Simulation summary

Within RPBE//rev-vdW-DF2, the reaction Cu(CH3)* + H* → Cu* + CH4* on Al-terminated θ-CuAl2(001) (remark: the saddle is only one stage's, and another may be higher; a lower minimum lies just before the saddle; DFT didn't follow the whole path) is found to have an activation barrier with respect to the separately adsorbed reactants of 0.77 eV.
Within ωB97M-V/SMD//B3LYP-D4 with 12 explicit outer waters, Co(C3H2O4)2(H2O)2²⁻ (aq) (octahedral, quartet, ligand bound by 4 carboxyl O; ligand, in any protonation state: malonate) is found to have a net intrinsic atomic orbital charge of the outer-sphere water molecules of -0.56 e.
Within PBE0-D3(BJ) on r²SCAN+rVV10 geometries, the reaction Hf-O + NH3 → Hf-NH2 + H-O of one molecule with one Hf-O bond in amorphous HfO2 (mean over 3 typical bonds) (remark: the same calculation in r2SCAN+rVV10 missed its lab check on reaction energies; a learned potential made the glass; the search is unsure in glasses with a metal; at some sites the attacked bond doesn't fully break) is found to have a ΔE_rxn (vs. free molecule + empty glass, negative = favourable) of 1.58 eV.
The crystal surface cut parallel to the (2 2 -1) plane of AlNi in Pm-3m, no. 221 (off-axis (110), non-reconstructed, step termination of lowest PBEsol energy at midpoint μ, min. coordination 7 at Al, aluminum surplus of 0.5 atoms/period after accounting for bulk and terraces) was studied in RPBE on rescaled PBEsol geometries (remark: not checked against measurements), where its E_surf (chemical potentials midway between the pure elements' limits) equals 1.67 J/m2.
Within B2GP-PLYP-D3(BJ)//ωB97X-D3(BJ), gaseous IrClBr2 (name: dibromochloroiridium) (remark: not checked against measurements) is found to have an IP_vert of 9.16 eV and a VEA of 3.13 eV.
CH3NCHC(CH2)OH* dissociation to CH3NCHC(CH2)O* + H* on Ni-terminated δ-Ni2Si(100) (cell axes ordered b < a < c) was studied in rev-vdW-DF2 (remark: not checked against measurements), where its energy of reaction with all species adsorbed separately equals -0.31 eV.
The ligand transfer F* + AlCl(CH3)2 → CH3* + AlFCl(CH3), which hands CH3 to the added Al atom (originally bonded to 5 F; already with 2 CH3 in place of as many F) on α-AlF3 (01-12) surface with one additional AlF3 unit on it (lateral cell area of 1.92 nm²) was studied in HSE06-D3(BJ)//r²SCAN+rVV10 (remark: r2SCAN+rVV10 missed its lab check on barriers; a higher saddle may lie on the way; other bonds change too), where its energy barrier of the back reaction from the adsorbed products equals 1.25 eV and its overall activation energy with desorption included, taken as the largest climb from any state to a later one equals 2.36 eV.
carbon solute at the Σ11[1-10](113) symmetrical tilt grain boundary in face-centered cubic iridium (area per solute atom of 0.86 nm²) was studied in r2SCAN meta-GGA (remark: not checked against measurements), where its free surface segregation energy E_seg (bulk Ir interstitial reference, most stable site on either fracture surface, exothermic negative) equals -2.33 eV.